Computed values

Calculations on WPd3Cu2 (space group P4/mmm) with r2SCAN+SOC yield a V/N of 14 A^3/atom.
Calculations on Co2Pd5Cu (space group I4/mmm) with GAM yield a V/N of 15 A^3/atom.
Calculations on NbW2Mo8 (space group C2/m) (-0.8% biaxial strain in the (010) plane) with HSE03 yield a V/N of 16 A^3/atom.
Calculations on Hg3Zn3Se4Te2 (space group Cm) (+0.8% biaxial strain in the (100) plane) with PBEsol yield a V/N of 28 A^3/atom.